cubic nickel silver carbide Ni3AgC (space group Pm-3m, #221); r²SCAN; density of states within about 0.4 eV of the Fermi level 0.722 states/eV per atom; spin polarisation near the Fermi level -8.08 %; largest spin moment on one atom 0.295 μB